triclinic MgRu4Os2Al2Si7 (space group P-1), (10-1) surface by r²SCAN (remark: about 0.7 eV more on a face of like energy) → semilocal IP 3.48 eV, CBM depth below vacuum (semi-local functional) 3.15 eV
orthorhombic NaSiAsTe (space group Pca21) by r²SCAN → E_f -0.49 eV/atom
orthorhombic Sr2Si5N8 (space group Pnma) by r²SCAN → magnetization M 0.00 μB per atom
cubic ZnRh2O4 (space group Fd-3m), (311) surface by r²SCAN → specific surface energy 1.87 J/m²
cubic TiNi12Zn3 (space group Im-3m), (100) surface by r²SCAN → specific surface energy 2.34 J/m²
monoclinic Ca9Fe2N8 (space group C2/m) by r²SCAN → shear modulus μ 36 GPa, modulus of elasticity in tension 89 GPa
rhombohedral LiTaWO6 (space group R3), (02-21) surface by r²SCAN → specific surface energy 1.10 J/m²
kappa-phase Hf9Mo4Ge by r²SCAN → V/N 20.1 Å³ per atom